Calculated properties

Formula & Space group & Functional & Phonon-limited resistivity at 300 K [μΩ cm] \\
\hline
tetragonal VRuSi & #107 & PBEsol & 24.4 \\